Calculated properties

compound, symmetry, system, functional, remark, energy of formation [eV]
Au-Ag-Zn compound Au5Ag4Zn4, P-1, "neutral Au-on-Ag antisite, 26-atom supercell, elemental reference states", SOGGA11, doubtful: it includes the strain energy of another functional's geometry, -0.2
Y4SbBi3, P2/c, "neutral Sb vacancy, 32-atom cell, from the pure elements", PET-OMat-S (machine-learned potential), -, 3.3